Calculated properties

[DFT (PBEsol)] Bi2O2Te (I4/mmm), Cl substituting for Te, 1 in 5: lattice constant a = 3.974 Å, lattice constant c = 12.48 Å, mean distance from the doped site to its 22 nearest neighbours = 3.701 Å, change in volume per atom = -0.820 %
[HISS] Mg3Cd3S4Te2 (Pm), neutral magnesium-site vacancy (site 1 of 3), 24 atoms/cell: calculated widest gap near the Fermi level = 1.810 eV, calculated gap between filled and empty levels = 0.000 eV, net spin moment of the cell = 2 μB, largest spin moment on one atom = 0.459 μB
[hybrid DFT (HSE06)] GaInAs2 (Pmc21): energy of formation = -0.40 eV per atom
[r²SCAN+SOC] Zr2InN (P63/mmc), Na substituting for Zr, 1 in 16 (remark: doubtful: it includes the strain energy of another functional's geometry): substitution energy = 2.00 eV
[BEEF-vdW] Hf2V3Fe (P63/mmc), (10-10) surface, 13.3 Å film: work function = 3.80 eV
[HSE06@PBE] alpha-quartz SiO2 (P3221), (0001) surface, 5.5 Å film: electron affinity = 4.12 eV [experiment: SiO2 (phase not stated): electron affinity = 0.9 eV]
[r²SCAN+D3(BJ)] Ru2Ag3AuO10 (Pmm2): density of states within about 0.4 eV of the Fermi level = 0.264 states/eV per atom, spin polarisation near the Fermi level = -15.54 %, largest spin moment on one atom = 0.162 μB, energy of mixing from RuAg2O5 and RuAu2O5 in the I4mm structure = -30.31 meV/atom
[r²SCAN+SOC] Hf4ZrTiN6 (P3), neutral zirconium antisite on the hafnium site (site 2 of 2), 36 atoms/cell: density of states within about 0.4 eV of the Fermi level = 0.267 states/eV per atom
[DFT (r2SCAN)] Ca2Ir4Ga3Al (P-4m2), neutral calcium-site vacancy, 30 atoms/cell: density of states within about 0.4 eV of the Fermi level = 0.401 states/eV per atom
[r²SCAN+D3(BJ)] V6AuSi (Pm-3), neutral gold antisite on the vanadium site, 32 atoms/cell (remark: doubtful): density of states within about 0.4 eV of the Fermi level = 1.008 states/eV per atom, spin polarisation near the Fermi level = -2.08 %, net spin moment of the cell = 6.149 μB, largest spin moment on one atom = 0.804 μB
[PET-OMat-S+D3(BJ) (machine-learned potential)] KEuPdO3 (C2/m), lead dopant on a europium site, 1 in every 6 substituted: substitution energy = 4.97 eV
[HSEsol+SOC] LaZn2As2, (10-11)-oriented film, thickness ≈ 10 Å, indices referred to the ordered cell, Mg substituted for the outermost Zn: calculated band gap = 0.00 eV
[DFT (r2SCAN)] KHSe3 (P-1): volume = 28.7 Å³ per atom
[MN12-SX] TeS (P2_12_12_1), neutral sulfur antisite on the tellurium site (site 2 of 2), 32 atoms/cell: calculated widest gap near the Fermi level = 1.706 eV, calculated gap between filled and empty levels = 1.706 eV
[PET-OMat-S (machine-learned potential)] La3NPBi (P2_1/m): energy of formation = -1.31 eV per atom
[SevenNet-l3i5 (machine-learned potential)] V2Pd9Bi (P4/mmm), neutral palladium-site vacancy (site 3 of 4), 24-atom supercell, elemental reference states: defect formation energy = 1.55 eV